{"formula": "Ge(100)-(2×1), with one OH and one H on each dimer, and every OH on the same side of the row", "case": "Ta atom (in C8H24N4Ta; bonded to 4 N, and to O of the surface) of the adsorbed product of the step O-H* + Ta(NMe2)5 → O-Ta(NMe2)4* + HNMe2, coverage 0.78 per nm²", "xc": "r²SCAN+rVV10", "remark": "the product may have lower forms", "length of the shortest tantalum–nitrogen bond [Å]": 1.97, "largest bond length d(Ta–N) [Å]": 2.05, "adsorbate–surface Ta–O bond length [Å]": 1.96, "z − z(top heavy atom of the adsorbate-free surface) [Å]": 1.9}
{"formula": "bare θ-TaN(0001), ending in Ta", "case": "surface Ta atom (bonded to 3 N, and to Cl and Mo of the adsorbate; level with the adsorbate-free surface's top heavy atom) beside reacted MoCl5 (split into Cl2Mo (on Ta) and 3 × Cl (on Ta)), areal coverage of 1.12 per square nanometer", "xc": "r²SCAN+rVV10", "remark": "the surface is metastable, as it has a lower form; other products may be lower", "length of the shortest tantalum–nitrogen bond [Å]": 2.22, "largest bond length d(Ta–N) [Å]": 2.25, "distance from surface Ta to the bonded Cl atom of the adsorbate [Å]": 2.58, "distance from surface Ta to the bonded Mo atom of the adsorbate [Å]": 2.62}